Simulation summary

AlN, platinum-on-aluminum substitution (Pt(Al)), charge state -3 | r2SCAN meta-GGA | mean QTAIM charge q(Al) of 2 atoms 3.1 Å from the centre of the defect: 2.40 e | mean QTAIM charge q(N) of 2 atoms 3.2 Å from the centre of the defect: -2.40 e | Bader atomic charge at a single Al site (distance to defect centre: 3.3 Å): 2.40 e | Bader atomic charge at a single Al site (distance to defect centre: 3.5 Å): 2.40 e